With hybrid DFT (HSE06), we obtain for Cl substituting for O (2-fold site) in monoclinic zinc tungstate (1/16 substitution) a calculated maximum bandgap in the neighbourhood of the Fermi energy of 2.642 eV, a calculated energy of the lowest unoccupied state relative to the highest occupied state of 1.832 eV, a net μ_spin per cell of 1 μB and a max. atomic spin moment ms of 0.355 μB. With PBEsol+D3(BJ), we obtain for a neutral As vacancy (site 2 of 3) in Al2AsP (space group P3m1) (48-atom cell) (remark: doubtful: the moment doesn't fit the electron count, so bands are partly filled on this k-mesh) a calculated maximum bandgap in the neighbourhood of the Fermi energy of 0.279 eV and a calculated energy of the lowest unoccupied state relative to the highest occupied state of 0.000 eV. With PBE+D3(BJ), we obtain for CdMgS2 (space group P3m1) a calculated maximum bandgap in the neighbourhood of the Fermi energy of 1.857 eV and a calculated energy of the lowest unoccupied state relative to the highest occupied state of 1.857 eV. Calculations on a neutral Br antisite on the Cl site (site 2 of 2) in ordered LiCl0.8Br0.2 (space group I4/mmm, No. 139) (50 atoms/cell) with DFT-PBE yield a calculated maximum bandgap in the neighbourhood of the Fermi energy of 5.915 eV and a calculated energy of the lowest unoccupied state relative to the highest occupied state of 5.915 eV. With revPBE, we obtain for a neutral Si interstitial in diamond cubic Si (space group Fd-3m) (54-atom cell) a calculated maximum bandgap in the neighbourhood of the Fermi energy of 0.544 eV and a calculated energy of the lowest unoccupied state relative to the highest occupied state of 0.000 eV. Experiment gives undoped Si (Fd-3m) a band gap of 1.1 eV (bulk). With vdW-DF-C09, we obtain for Nb substituting for Ti (site 1 of 2) in TiSiC2 (space group P3m1, No. 156) (1/8 substitution) a calculated maximum bandgap in the neighbourhood of the Fermi energy of 0.828 eV and a calculated energy of the lowest unoccupied state relative to the highest occupied state of 0.000 eV. Calculations on a neutral W antisite on the Mo site in WMoS3Se (space group P3m1, No. 156) (24 atoms/cell) with PBE+D3(BJ) yield a calculated maximum bandgap in the neighbourhood of the Fermi energy of 0.697 eV and a calculated energy of the lowest unoccupied state relative to the highest occupied state of 0.697 eV. With hybrid DFT (HSE06), we obtain for ordered Zr0.75Ti0.25O2 (space group I-42m, No. 121) a calculated maximum bandgap in the neighbourhood of the Fermi energy of 5.064 eV and a calculated energy of the lowest unoccupied state relative to the highest occupied state of 5.064 eV. Calculations on tin carbide (space group P6_3mc, No. 186) (biaxially strained by +0.8% in the (0001) plane) with DFT-PBE yield a calculated maximum bandgap in the neighbourhood of the Fermi energy of 1.534 eV and a calculated energy of the lowest unoccupied state relative to the highest occupied state of 1.534 eV. Calculations on a neutral P antisite on the N site in Ga4NP3 (space group P-4m2, No. 115) (32 atoms/cell) with hybrid DFT (HSE06) yield a calculated maximum bandgap in the neighbourhood of the Fermi energy of 1.432 eV and a calculated energy of the lowest unoccupied state relative to the highest occupied state of 1.432 eV. With r2SCAN+rVV10, we obtain for N substituting for S (site 1 of 3) in HfSSe (space group Cm) (11.1% N) a calculated maximum bandgap in the neighbourhood of the Fermi energy of 1.115 eV and a calculated energy of the lowest unoccupied state relative to the highest occupied state of 0.000 eV. Calculations on a neutral vacant Zn site in ordered Mg0.5Zn0.5F2 (space group Cmmm, No. 65) (in-plane biaxial strain of -2%, (001)-oriented ({001} in the tetragonal setting), supercell size 24 atoms) with DFT-PBE yield a calculated maximum bandgap in the neighbourhood of the Fermi energy of 5.444 eV and a calculated energy of the lowest unoccupied state relative to the highest occupied state of 0.000 eV.